Computed values

rhombohedral In₂Ga₂Al₃P₇ (space group R3m) by PET-OMat-S (machine-learned potential) (remark: without LO-TO splitting) → highest optical phonon frequency at Γ 446 cm⁻¹
rhombohedral AlAsTe₂ (space group R3m), lattice parameters set to TlAsTe₂ values by DFT-PBEsol → avg. NN distance r_NN 2.863 Å, avg. NN distance at the Al site (6 neighbors) 3.266 Å
FePt2Hg (space group P4/mmm) by PET-OMat-S (machine-learned potential) → compression modulus 146 GPa
B2 ruthenium aluminide (space group Pm-3m), ε_biax = -1% in the (110) plane by r2SCAN-L → density of states N(E) averaged over approximately E_F ± 0.2 eV 0.796 states/eV per atom, Fermi-surface average of v_F 5.501 10⁵ m/s, strain energy 3.547 meV/atom, average in-plane stress (tensile positive) -4.231 GPa
lithium niobate-type zinc metagermanate by DFT-HSE06 (remark: doubtful: it includes the strain energy of another functional's geometry) → E_f -1.61 eV/atom
SrLaCo2N2 (space group P-4m2), on the lattice of SrLaRh2N2 by DFT-PBEsol (remark: without LO-TO splitting) → highest optical phonon frequency at Γ 496 cm⁻¹
cubic ZrTa₂ (space group Fd-3m) by SCAN → density of states N(E) averaged over approximately E_F ± 0.2 eV 1.926 states/eV per atom
tetragonal Al₃PSb₂ (space group I-4m2) by TASK → calculated bandgap 1.83 eV